First-principles data

Crystal  Symmetry  Functional  Result
SrNi(SO<sub>4</sub>)<sub>2</sub>  #148  r²SCAN+U  mean Bader charge (Sr) 1.73 e; mean Bader charge (Ni) 1.48 e; mean Bader charge (S) 4.07 e; mean Bader charge (O) -1.42 e
Zr<sub>3</sub>NiPt<sub>2</sub>Zn<sub>3</sub>  #189  r2SCAN  mean Bader charge (Zr) 1.71 e; mean Bader charge (Ni) -0.89 e; mean Bader charge (Pt) -1.94 e; mean Bader charge (Zn) -0.13 e
CaAl6(SO4)4(OH)12  R-3m  r²SCAN+rVV10  mean Bader charge (Ca) 1.70 e; mean Bader charge (Al) 2.61 e; mean Bader charge (H) 0.63 e; mean Bader charge (S) 4.12 e; mean Bader charge (O) -1.48 e
PdSb2O6  P321  r2SCAN  mean Bader charge (Pd) 1.14 e; mean Bader charge (Sb) 3.06 e; mean Bader charge (O) -1.21 e